Computed values

compound; space group; case; functional; remark; result
FeTi2O5; P-1; S substituting for O (next to 2 Fe and 2 Ti), 1 in 20; r2SCAN+rVV10; -; "net spin moment of the cell 0.000 μB; largest spin moment on one atom 3.557 μB"
LaTaO4; I41/a; (101) surface, 4.9 Å film; r²SCAN; -; surface energy 0.95 J/m2
monoclinic TaMoReSe6; Cm; ultrathin sheet, 2 layers; r2SCAN+rVV10; doubtful; electron affinity 4.30 eV
triclinic LuWO4Cl; P-1; neutral Va_Cl, 42-atom cell, from the pure elements; r²SCAN; doubtful: it includes the strain energy of another functional's geometry; formation energy 3.50 eV
HfWTi2O8; Cmmm; neutral O vacancy (next to 2 Ti and 1 W), 24-atom cell, from the pure elements; GGA-PBEsol; -; formation energy 5.65 eV
Pb2Cd2S3Te; P1; neutral Cd-on-Pb antisite (next to 5 S and 1 Te), 32-atom cell, from the pure elements; r2SCAN+rVV10; -; formation energy -0.02 eV
Ca2LaZn3; P4/mmm; (101) surface, 10.3 Å film; r²SCAN; -; surface energy 0.98 J/m2
Ti3CrCuTe8; R3m; -; AM05; -; "density of states within about 0.4 eV of the Fermi level 0.528 states/eV per atom; spin polarisation near the Fermi level 10.10 %; largest spin moment on one atom 3.012 μB"
tetragonal Sr2Ir4InSb3; P-4m2; -; DFT-LDA; -; density of states within about 0.4 eV of the Fermi level 0.574 states/eV per atom
monoclinic Ca3Pd2Ag7; C2/m; neutral H_i, 36-atom cell; BEEF-vdW; -; density of states within about 0.4 eV of the Fermi level 0.400 states/eV per atom
(11-20)-oriented hexagonal Ba3AlN3 surface; P6_3/m; 8.0 Å film; r2SCAN+D3(BJ)-ATM+SOC; -; surface energy 1.00 J/m2
NbPdSi; P-62m; (10-10) surface, 14.8 Å film; HSE12s; -; density of states within about 0.2 eV of the Fermi level 0.454 states/eV per atom
tetragonal V5RuGa2; P-4m2; neutral O_i, 32-atom cell, from the pure elements; r²SCAN; -; formation energy -2.46 eV
triclinic ordered PtS0.4Se1.2Te0.4; P1; Bi_Te (site 1 of 2), 1 in 4; rVV10; -; density of states within about 0.4 eV of the Fermi level 0.312 states/eV per atom
(010)-oriented orthorhombic Fe2Pt3 surface; Fdd2; 6.5 Å film; GGA-PBEsol; -; net magnetic moment 1.46 μB/atom
triclinic GaAl2N2As; P1; neutral Al_As (site 2 of 2), 24-atom cell; GGA-PBEsol; -; density of states within about 0.4 eV of the Fermi level 0.131 states/eV per atom